Calculated properties

ordered Al0.5In0.5P0.25As0.75 [C2/m] (+2.4% (001) biaxial strain) was studied in LDA, where its DOS near E_F (about ±0.2 eV) equals 0.416 states/eV per atom. PtGeS [P213] was studied in AM05 (remark: doubtful), where its CBM effective mass equals 0.36 m_e.